According to ωB97X-D3(BJ), the vapor-phase conversion of Rh(CH2CHCH2)(CO)2 into Rh(CH2CHCH2)(C2H5)I(CO)2 via CH3CH2I oxidative addition has a C-I distance (broken bond, in the product) of 3.29 Å, a C-I Mayer bond order (broken bond, in the product) of 0.02, a Rh-C distance (new bond in the product) of 2.12 Å, a Rh-C Mayer bond order (new bond in the product) of 0.85, a Rh-I distance (new bond in the product) of 2.66 Å and a Rh-I Mayer bond order (new bond in the product) of 0.87.
According to ωB97X-D3(BJ), the transition state for the oxidative addition reaction Ru(CO)4 + CH3CH2I → Ru(C2H5)I(CO)4 in the gas phase (singlet-state reaction) has a C-I distance (breaking bond) of 2.54 Å, a C-I Mayer bond order (breaking bond) of 0.60, a Ru-C distance (forming bond) of 2.79 Å, a Ru-C Mayer bond order (forming bond) of 0.28, a Ru-I distance (forming bond) of 2.75 Å and a Ru-I Mayer bond order (forming bond) of 0.64.
According to PBE0-D3(BJ), gaseous CI has a C-I distance (centre to ligand) of 2.020 Å, an intrinsic atomic orbital charge on the central C of -0.33 e and a Bader charge on the central C of -0.20 e.
According to ωB97X-D3(BJ), the transition state of the gas-phase oxidative addition Rh(C2H4)(acac) + CH3CH2I → Rh(C2H4)(C2H5)(acac)I (singlet path; acac: acetylacetonate) has a C-I distance (breaking bond) of 2.39 Å, a C-I Mayer bond order (breaking bond) of 0.67, a Rh-C distance (forming bond) of 2.45 Å, a Rh-C Mayer bond order (forming bond) of 0.36, a Rh-I distance (forming bond) of 2.58 Å and a Rh-I Mayer bond order (forming bond) of 0.73.
At the ωB97X-D3(BJ) level, the vapor-phase conversion of Co(CO)3 into Co(C2H5)I(CO)3 via CH3CH2I oxidative addition (remark: the path may end in a higher isomer of the product) shows a C-I distance (broken bond, in the product) of 4.49 Å, a C-I Mayer bond order (broken bond, in the product) of 0.04, a Co-C distance (new bond in the product) of 2.01 Å, a Co-C Mayer bond order (new bond in the product) of 0.92, a Co-I distance (new bond in the product) of 2.54 Å and a Co-I Mayer bond order (new bond in the product) of 0.89.
According to ωB97X-D3(BJ), gaseous CI⁻ (triplet, anion of: iodomethylidyne radical) has a C-I distance of 2.234 Å.
According to ωB97X-D3(BJ), the reactant complex of the gas-phase oxidative addition Rh(C2H4)Cp + CH3CH2I → Rh(C2H4)(C2H5)CpI (spin-zero state) has a C-I distance (bond that the reaction breaks) of 2.14 Å, a C-I Mayer bond order (bond that the reaction breaks) of 0.99, a Rh-C distance (bond that the reaction forms) of 3.70 Å, a Rh-C Mayer bond order (bond that the reaction forms) of 0.00, a Rh-I distance (bond that the reaction forms) of 2.58 Å and a Rh-I Mayer bond order (bond that the reaction forms) of 0.60.
According to ωB97X-D3(BJ), the reactant complex of the gas-phase oxidative addition Ru(PhEt) + CH3CH2I → Ru(C2H5)(PhEt)I (triplet; PhEt: ethylbenzene) has a C-I distance (bond that the reaction breaks) of 2.14 Å, a C-I Mayer bond order (bond that the reaction breaks) of 0.98, a Ru-C distance (bond that the reaction forms) of 3.80 Å, a Ru-C Mayer bond order (bond that the reaction forms) of 0.03, a Ru-I distance (bond that the reaction forms) of 2.62 Å and a Ru-I Mayer bond order (bond that the reaction forms) of 0.60.
At the ωB97X-D3(BJ) level, the transition state for the oxidative addition reaction Mo(CO)5 + CH3CH2I → Mo(C2H5)I(CO)5 in the gas phase (singlet-state reaction) shows a C-I distance (breaking bond) of 2.65 Å, a C-I Mayer bond order (breaking bond) of 0.49, a Mo-C distance (forming bond) of 2.84 Å, a Mo-C Mayer bond order (forming bond) of 0.37, a Mo-I distance (forming bond) of 2.85 Å and a Mo-I Mayer bond order (forming bond) of 0.63.
At the ωB97X-D3(BJ) level, the reactant complex of the gas-phase oxidative addition RhCl(CO)2 + CH3CH2I → Rh(C2H5)ClI(CO)2 (singlet) shows a C-I distance (bond that the reaction breaks) of 2.13 Å, a C-I Mayer bond order (bond that the reaction breaks) of 1.00, a Rh-C distance (bond that the reaction forms) of 3.80 Å, a Rh-C Mayer bond order (bond that the reaction forms) of 0.00, a Rh-I distance (bond that the reaction forms) of 2.66 Å and a Rh-I Mayer bond order (bond that the reaction forms) of 0.52.